Computed values

## K (space group Im-3m), (001) surface, 10.4 Å film
WC results
remark: doubtful
electronic DOS in a window of about ±0.2 eV centered on the Fermi energy: 1.036 states/eV per atom

## rock-salt HfN (space group Fm-3m), (001) surface, 6.8 Å film
GGA-PBEsol results
electronic DOS in a window of about ±0.2 eV centered on the Fermi energy: 0.316 states/eV per atom

## orthorhombic hafnium zirconium titanium nitride (HfZrTiN3) (space group Imm2)
r²SCAN+SOC results
electronic DOS in a window of about ±0.2 eV centered on the Fermi energy: 0.386 states/eV per atom

## niobium tungsten silicide (NbWSi4), (010)-oriented film, ~12 Å thick ({001} of the parent tetragonal lattice)
GGA-PBEsol results
electronic DOS in a window of about ±0.2 eV centered on the Fermi energy: 0.456 states/eV per atom

## orthorhombic ordered W0.75Mo0.25Si2 (space group Cmmm), (0 1 0) facet, 7.9 Å thick layer
vdW-DF-cx results
electronic DOS in a window of about ±0.2 eV centered on the Fermi energy: 0.533 states/eV per atom

## alpha-W
revPBE results
electronic DOS in a window of about ±0.2 eV centered on the Fermi energy: 0.437 states/eV per atom
average Fermi velocity: 8.093 10⁵ m/s

## tetragonal hafnium niobium carbide (Hf4NbC5) (space group I4/mmm), (1 1 0) facet, 9.1 Å thick layer
GGA-PBEsol results
electronic DOS in a window of about ±0.2 eV centered on the Fermi energy: 0.210 states/eV per atom

## rhombohedral lithium tin arsenide (LiSn2As2) (space group R-3m), (11-20) facet, 8.0 Å thick layer
PW91 results
electronic DOS in a window of about ±0.2 eV centered on the Fermi energy: 0.298 states/eV per atom

## orthorhombic nickel silicide (NiSi) (space group Pmmn), (0 0 1) facet, 4.7 Å thick layer
GGA-PBEsol results
remark: doubtful
electronic DOS in a window of about ±0.2 eV centered on the Fermi energy: 0.352 states/eV per atom

## ZrCuSiP (space group P4/nmm), (100) surface, 5.3 Å film
PBE+rVV10L results
electronic DOS in a window of about ±0.2 eV centered on the Fermi energy: 0.695 states/eV per atom

## TaW intermetallic, (100)-oriented film, t ≈ 8 Å, outermost Ta atoms replaced with Ti
GGA-PBE results
electronic DOS in a window of about ±0.2 eV centered on the Fermi energy: 1.273 states/eV per atom

## orthorhombic ordered Ta0.25Nb0.75O2 (space group Cmmm), (0 1 0) facet, 7.0 Å thick layer
GGA-PBE results
electronic DOS in a window of about ±0.2 eV centered on the Fermi energy: 0.588 states/eV per atom

## monoclinic cobalt nickel silicide (CoNi3Si2) (space group P2_1/m), (0 1 0) facet, 5.5 Å thick layer
DFT-LDA results
electronic DOS in a window of about ±0.2 eV centered on the Fermi energy: 0.744 states/eV per atom

## monoclinic titanium zinc telluride (TiZnTe4) (space group P2/m), (1 0 0) facet, 5.9 Å thick layer
DFT-LDA results
electronic DOS in a window of about ±0.2 eV centered on the Fermi energy: 0.355 states/eV per atom

## Co2ZrSi2 (space group I4/mmm), (100) surface, 7.4 Å film
rev-vdW-DF2 results
electronic DOS in a window of about ±0.2 eV centered on the Fermi energy: 1.020 states/eV per atom

## monoclinic ordered Ta0.5Nb0.5S2 (space group Cm), 2D sheet, number of layers: 1
PW91 results
electronic DOS in a window of about ±0.2 eV centered on the Fermi energy: 0.759 states/eV per atom

## Sc3Al intermetallic, (111)-oriented film, t ≈ 10 Å, outermost Sc atoms replaced with Mg
DFT-LDA results
electronic DOS in a window of about ±0.2 eV centered on the Fermi energy: 1.024 states/eV per atom

## orthorhombic hafnium tungsten oxide (HfWO4) (space group Cmmm), (0 1 0) facet, 3.5 Å thick layer
r2SCAN meta-GGA results
electronic DOS in a window of about ±0.2 eV centered on the Fermi energy: 0.388 states/eV per atom

## calcium aluminum silicide (CaAl2Si2), (11-20)-oriented film, t ≈ 8 Å, outermost Ca atoms replaced with Y
GGA-PBEsol results
electronic DOS in a window of about ±0.2 eV centered on the Fermi energy: 0.463 states/eV per atom

## 4H hexagonal Ag, (0001) facet, 7.2 Å thick layer
GGA-PBEsol results
electronic DOS in a window of about ±0.2 eV centered on the Fermi energy: 0.307 states/eV per atom

## monoclinic NiAgCu2 intermetallic (space group P2_1/m), (0 1 0) facet, 6.6 Å thick layer
r²SCAN+rVV10 results
remark: doubtful
electronic DOS in a window of about ±0.2 eV centered on the Fermi energy: 0.522 states/eV per atom

## hexagonal PtCu intermetallic (space group P-6m2), (11-20) facet, 4.1 Å thick layer
GGA-PBE results
electronic DOS in a window of about ±0.2 eV centered on the Fermi energy: 1.290 states/eV per atom

## orthorhombic Ni2AuSn intermetallic (space group Cmcm)
vdW-DF-cx results
electronic DOS in a window of about ±0.2 eV centered on the Fermi energy: 0.540 states/eV per atom

## tetragonal lanthanum platinum nickel silicide (LaPtNiSi2) (space group I4mm), (1 0 0) facet, 8.3 Å thick layer
GGA-PBEsol results
electronic DOS in a window of about ±0.2 eV centered on the Fermi energy: 0.569 states/eV per atom